Calculated properties

RPBE on rescaled r2SCAN geometries gives F trapped at a vacancy of Ti in Ti5Si3 in P63/mcm (the lowest of the inequivalent Ti sites, F next to 5 Ti, including the vacancy's formation, F taken from F2 gas, removed Ti referred to the pure element) (remark: not checked against measurements; a site further from the vacancy may bind it more) a solution energy E<sub>sol</sub> excluding zero-point energy of -0.72 eV and a solution energy with zero-point vibrational energy (ZPVE) evaluated at the r2SCAN level of -0.71 eV.
transition-state theory with Eckart tunneling on CCSD(T)//ωB97X-D3(BJ) gives the protolytic elimination of CH<sub>4</sub> from Sn(CH<sub>3</sub>)<sub>2</sub>Cl<sub>2</sub> + HCl to form Sn(CH<sub>3</sub>)Cl<sub>3</sub> in the gas phase (remark: the same calculation in ωB97M-V missed its lab check on rates; its basis overbinds saddles with such heavy atoms, so the barrier is probably too low) a base-10 logarithm of the limiting high-pressure rate constant k<sub>∞</sub> in cm³ molecule⁻¹ s⁻¹ at 100 °C of -30.7, a base-10 logarithm of the limiting high-pressure rate constant k<sub>∞</sub> in cm³ molecule⁻¹ s⁻¹ at 200 °C of -27.1, a base-10 logarithm of the limiting high-pressure rate constant k<sub>∞</sub> in cm³ molecule⁻¹ s⁻¹ at 300 °C of -24.6 and a base-10 logarithm of the limiting high-pressure rate constant k<sub>∞</sub> in cm³ molecule⁻¹ s⁻¹ at 400 °C of -22.9.
PBEsol on HSE06 geometries predicts that an N dangling bond (backed by two Al and one Ga) with O in place of the N (charge 0; 1.0 Å into the Al0.25Ga0.75N from the interface at the N face (000-1) of Al0.25Ga0.75N; nearest its centre are O at 0.0 Å, Al at 1.8 Å and Al at 1.8 Å) in a stack of SiO<sub>2</sub> on polar-face Al<sub>0.25</sub>Ga<sub>0.75</sub>N (remark: atoms' shifts narrowly missed their lab check; one small model of the interface) has a mean initial-state Al 2p core-electron binding energy shift (ΔCEBE) induced by the defect on 2 atoms lying 1.8 Å from its centre of 0.24 eV, a defect-induced Ga 2p core-level binding-energy shift without final-state effects, for an individual atom 1.9 Å from the defect centre of 0.24 eV, a defect-induced Ga 2p core-level binding-energy shift without final-state effects, for an individual atom 2.8 Å from the defect centre of -0.04 eV, an initial-state contribution to the defect-induced N 1s binding-energy shift ΔE<sub>B</sub>, averaged over 2 atoms 2.9 Å from the defect center (algebraically lower of 2 distinct shifts at that distance) of -0.04 eV, an initial-state N 1s core-electron binding energy shift (ΔCEBE) induced by the defect on one atom lying 2.9 Å from its centre, the higher in value of 2 classes at that radius of 0.03 eV and an initial-state O 1s core-level shift (CLS) in binding energy due to the defect for a single atom at 3.0 Å from its centre (lower in value of 2 inequivalent sites there) of -0.11 eV.
RPBE//rev-vdW-DF2 predicts that *SiH<sub>3</sub>N(CH<sub>3</sub>)<sub>2</sub> decomposition to *N(CH<sub>3</sub>)<sub>2</sub> + *SiH<sub>3</sub> over the Si-terminated (10-12) facet of NbSi<sub>2</sub> already covered by 6.5 Br adatoms per nm² (1.53 nm² of surface per periodic cell) (remark: the surface itself rearranges; the reactant is unbound in this method, so this means little) has an activation energy from the adsorbed reactant of 2.92 eV.
transition-state theory on r2SCAN+rVV10 predicts that the reaction Si-OH + HBr → Si-Br + H2O of one molecule with one Si-OH bond in SiO<sub>2</sub> glass with six Si atoms per OH group (represented by Si<sub>36</sub>O<sub>75</sub>H<sub>6</sub>) (reaction at Si in 4-fold O coordination, cleaving a representative 1.61 Å bond to O that links 1 H and 1 Si at an angle of 121°) (remark: not checked against measurements; the glass is a bond-switching model; may be several orders of magnitude too high; the highest of 2 saddles; a higher saddle may lie on the way; no tunnelling or back reaction) has a log10 rate coefficient (s⁻¹, molecule already at the bond, 25 °C) of -13.5.
CCSD(T)//ωB97X-D3(BJ) gives the gas-phase ion-pair formation e⁻ + ZrCl2(NEtMe) → ZrCl(NEtMe)⁺ (rearranged) + Cl⁻ + e⁻ (remark: not checked against measurements) a 0 K thermochemical threshold energy of 7.72 eV.
r2SCAN+rVV10 gives a capacitor at V = 0 (film: wurtzite Al<sub>0.67</sub>Sc<sub>0.33</sub>N (0001), both electrodes: TiN (111) with Ti termination) (8 cation planes thick, ordered alloy with zigzag chains of the rarer cation, rock-salt TiN strained to fit the film, abrupt single-domain model, with 1 N removed and 1 O added for each outermost cation at its top interface, polarized away from the top interface, at the interface that the polarization points toward) (remark: not checked against measurements; the electrode is strained by up to 5.6%) a number of contacts per unit area between film Sc and electrode Ti atoms of 25.3 per nm², a shortest distance from a film scandium atom to an electrode titanium atom of 2.78 angstrom, an avg. contact length, film Sc to electrode Ti of 3.68 angstrom, a number of contacts per unit area between film Al and electrode Ti atoms of 21.7 per nm², a shortest distance from a film aluminum atom to an electrode titanium atom of 3.00 angstrom and an avg. contact length, film Al to electrode Ti of 3.02 angstrom.
HISS gives vanadium (V, which isn't a vacancy) on Ti's site in tetragonal SrTiO3 in I4/mcm (net spin 1 μB at charge 0 and 2 μB at charge -1) (remark: depends on the cell's size; may include a distortion of the host itself; this method missed its lab check) an acceptor ionization energy (-/0) of 2.68 eV and a trap depth E<sub>c</sub> − E<sub>t</sub> (-/0) of 1.38 eV.